First-principles data

Crystal  Symmetry  Theory  Result
C24H38N2O4  P-1  r²SCAN+rVV10 shifted to the HSE06 gap  optical absorption edge at 1 μm⁻¹ (direct transitions only) 3.87 eV; calculated E_onset − Eg 0.00 eV; optical absorption edge at 10 μm⁻¹ (direct transitions only) 3.89 eV; optical absorption coefficient for vertical transitions at a wavelength of 589 nm 0.00 per μm; ideal solar conversion efficiency of a 0.5 micron thick PV cell without phonon-assisted absorption 0.1 %
V5Cr4Ir  P4/mmm  r²SCAN  average V Bader charge 0.61 e; average Cr Bader charge -0.40 e; average Ir Bader charge -1.42 e